Simulation summary

Compound  Symmetry  Case  Functional  Remark  Electron effective mass m* [mₑ]
Zr3S2Se4  C2/m  sheet, 1 layer  GLLB-SC  doubtful  0.45